4H-SiC, H interstitial next to a vanadium-on-Si substitution, on the quasi-cubic site of Si, net spin 1 μB at charge +1 and 2 μB at charge 0
functional: HISS
remark: such values missed their lab check
vertical photoluminescence energy for electron capture at charge +1: 1.83 eV
vertical photoionization energy for electron emission from charge state 0: 2.97 eV
vertical emission energy for radiative hole capture at charge state 0: 0.71 eV
vertical photoionisation energy for hole release from charge state +1: 1.85 eV

monoclinic HfO<sub>2</sub>, vacant O site next to a Sc-on-Hf substitution, on the O site with 3 Hf neighbours at a mean 2.08 Å, net spin 1 μB at charge +2 and 0 μB at charge +1
functional: DFT-HSE06
remark: such energies were too low in their lab check
vertical photoluminescence energy for electron capture at charge +2: 4.01 eV